DFT results

| Crystal | Symmetry | System | Method | Remark | ²⁷Al quadrupolar coupling constant [MHz] |
|---|---|---|---|---|---|
| wurtzite AlN | P63mc | Ge on Al's site next to S on N's site, charge -1, spin 1/2, about Cs symmetry, nucleus: Al with 4 N at 1.86 to 1.91 Å, 4.79 Å from the atom with the most spin, mean of 3 alike | PBEsol on HSE06 geometries | the sign means little, as η is near 1 | -2.24 |